DFT results

When the etch step (*Si)GeCl3 + *Si-Cl → *Si-*Si + GeCl4(g), where the two that stay were already bonded before the step (GeCl4 leaving, with a neighbour's Cl; once the site has reacted with 2 HCl) on Si0.5Ge0.5(100)-(2×1), with one Cl on each dimer atom (at the Ge that starts bonded to Cl at 2.15, Cl at 2.15, Cl at 2.15 and Si at 2.43 Å, whose 2.43 Å bond breaks, 1.22 nm² cell) is calculated with transition-state theory on RPBE//r2SCAN+rVV10 (remark: r2SCAN+rVV10 missed its lab check on barriers; includes the strain of a crowded layer; one random arrangement of the alloy), the log10 of the rate constant of crossing the barrier in s⁻¹ (25 °C) is 1.2, the log10 of the rate constant of crossing the barrier in s⁻¹ (250 °C) is 6.7 and the log10 of the rate constant of crossing the barrier in s⁻¹ (600 °C) is 9.7. When the reaction AsH2C(CH3)3(g) → AsHC(CH3)3* + H* (dissociative adsorption; AsHC(CH3)3 goes to the In atom and H to the As atom) at a threefold atom at the trench's edge and the dimer atom that it bears (bare In and bare As) on clean InAs(001)-β2(2×4) (lateral cell area of 2.96 nm²) is calculated with transition-state theory on r2SCAN+rVV10 (remark: this method missed its lab check on barriers), the log10 of the rate constant of crossing the barrier in s⁻¹ (from the adsorbed state, 400 °C) is 5.3, the log10 of the rate constant of crossing the barrier in s⁻¹ (from the adsorbed state, 550 °C) is 6.7 and the log10 of the rate constant of crossing the barrier in s⁻¹ (from the adsorbed state, 700 °C) is 7.6.